Simulation summary

We ran PBEsol on orthorhombic ScLaO3 in Pnma and found that its mass per unit volume is 5.89 g/cc and its decomposition energy (negative if stable) is -53 meV atom⁻¹. In experiments on it, the density is 5.786 g/cm³ (perovskite, from unit-cell volume). We ran r2SCAN on monoclinic RuCr3O6 in C2 and found that its mass per unit volume is 5.96 g/cc, its decomposition energy (negative if stable) is 43 meV atom⁻¹ and its cohesive energy of the solid is 5.43 eV per atom. When hexagonal W2Zr7Ge2C8 in P63/mmc is calculated with LDA, the mass per unit volume is 8.39 g/cc, the decomposition energy (negative if stable) is 74 meV atom⁻¹ and the DOS at the Fermi level is 0.35 per eV per atom. We ran r2SCAN on hexagonal NiMgEr in P-62m (spin-paired calculation) and found that its mass per unit volume is 7.17 g/cc and its DOS at the Fermi level is 0.818 per eV per atom. We ran r2SCAN on monoclinic Cu12Bi11GdCaSr11S36 in Pm and found that its mass per unit volume is 5.48 g/cc, its decomposition energy (negative if stable) is 16 meV atom⁻¹ and its cohesive energy of the solid is 3.96 eV per atom. We ran r2SCAN on Y6Ni23 in R3m and found that its mass per unit volume is 7.76 g/cc, its decomposition energy (negative if stable) is 35 meV atom⁻¹ and its DOS at the Fermi level is 0.75 per eV per atom. We ran r2SCAN on Cs2InGaF6 in R3 and found that its mass per unit volume is 4.55 g/cc, its decomposition energy (negative if stable) is 57 meV atom⁻¹ and its cohesive energy of the solid is 3.96 eV per atom. When LaBi26MnSe18S3 in R3 is calculated with r2SCAN+rVV10, the mass per unit volume is 7.97 g/cc, the decomposition energy (negative if stable) is 37 meV atom⁻¹, the cohesive energy of the solid is 3.10 eV per atom and the DOS at the Fermi level is 0.15 per eV per atom. When rhombohedral BSe in R3m is calculated with r2SCAN+rVV10, the mass per unit volume is 4.58 g/cc, the decomposition energy (negative if stable) is 30 meV atom⁻¹ and the cohesive energy of the solid is 4.71 eV per atom. We ran r2SCAN on orthorhombic SnZnAg14 in Amm2 and found that its mass per unit volume is 10.04 g/cc, its decomposition energy (negative if stable) is 23 meV atom⁻¹, its cohesive energy of the solid is 2.78 eV per atom and its DOS at the Fermi level is 0.29 per eV per atom. When tetragonal Sc2Cu2Ba3O5Se2 in I4/mmm is calculated with r2SCAN, the mass per unit volume is 5.93 g/cc, the decomposition energy (negative if stable) is -9 meV atom⁻¹ and the cohesive energy of the solid is 5.57 eV per atom. When Cr2AlC MAX phase in P63/mmc is calculated with r2SCAN, the mass per unit volume is 5.27 g/cc, the decomposition energy (negative if stable) is -7 meV atom⁻¹, the cohesive energy of the solid is 4.68 eV per atom and the DOS at the Fermi level is 0.44 per eV per atom. In the lab, it shows a density of 5.24 g/cm³ (theoretical (X-ray) density). We ran r2SCAN+rVV10 on tetragonal Mg19Cs2Te20 in P-4m2 and found that its mass per unit volume is 3.89 g/cc, its decomposition energy (negative if stable) is 35 meV atom⁻¹ and its cohesive energy of the solid is 3.14 eV per atom. When HfTe6 in C2/m is calculated with r2SCAN+D4, the mass per unit volume is 6.73 g/cc, the decomposition energy (negative if stable) is 4 meV atom⁻¹ and the DOS at the Fermi level is 0.01 per eV per atom. We ran r2SCAN on trigonal Ti4Au2N3 in P-3m1 and found that its mass per unit volume is 9.56 g/cc, its decomposition energy (negative if stable) is 32 meV atom⁻¹, its cohesive energy of the solid is 5.85 eV per atom and its DOS at the Fermi level is 0.56 per eV per atom. When monoclinic WTiO5 in P21 is calculated with PBEsol, the mass per unit volume is 6.34 g/cc and the decomposition energy (negative if stable) is 124 meV atom⁻¹. When triclinic ordered Zn2In0.75Ga1.25O5 in P1 is calculated with r2SCAN, the mass per unit volume is 6.12 g/cc, the decomposition energy (negative if stable) is 27 meV atom⁻¹ and the cohesive energy of the solid is 4.34 eV per atom. We ran r2SCAN on KPO3 in P213 and found that its mass per unit volume is 2.27 g/cc, its decomposition energy (negative if stable) is 30 meV atom⁻¹ and its cohesive energy of the solid is 4.97 eV per atom. When KPO3 (phase not stated) is measured, the density is 2.393 g/cm³. When tetragonal ordered Na0.5Li2.5Co4Al5 in P4mm is calculated with PBEsol, the mass per unit volume is 3.88 g/cc, the decomposition energy (negative if stable) is 38 meV atom⁻¹ and the DOS at the Fermi level is 0.43 per eV per atom. We ran r2SCAN+D4 on P15S2 in Pc and found that its mass per unit volume is 2.44 g/cc and its decomposition energy (negative if stable) is 34 meV atom⁻¹. We ran r2SCAN on tetragonal GeS in P-421m and found that its mass per unit volume is 3.61 g/cc and its cohesive energy of the solid is 3.61 eV per atom. Experiment gives GeS (Pnma) a cohesive energy of 715 kJ/mol, or 3.71 eV per atom (heats of formation). Experiment gives GeS (amorphous) a density of 3.31 g/cm³. When alpha-GaO2H is calculated with r2SCAN+rVV10, the mass per unit volume is 5.26 g/cc, the decomposition energy (negative if stable) is -19 meV atom⁻¹ and the cohesive energy of the solid is 4.55 eV per atom. Experiment gives it a density of 5.23 g/cm³ (orthorhombic, 298 K). We ran r2SCAN on orthorhombic WTiBi2O8 in P2221 and found that its mass per unit volume is 8.05 g/cc, its decomposition energy (negative if stable) is 22 meV atom⁻¹ and its cohesive energy of the solid is 5.52 eV per atom. When cubic Pb7TlTe8 in Fm-3m is calculated with r2SCAN+rVV10, the mass per unit volume is 8.19 g/cc, the decomposition energy (negative if stable) is 18 meV atom⁻¹, the cohesive energy of the solid is 3.20 eV per atom and the DOS at the Fermi level is 0.40 per eV per atom.